{"formula": "trigonal V6C5", "sg": "P3_112", "case": "dilute solid solution of cadmium", "xc": "r²SCAN", "heat of solution of Cd on V's site [eV]": 3.92, "heat of solution of Cd on V's site at saturation [eV]": 3.92, "change of volume by one atom of Cd on V's site [Å³]": 6.6}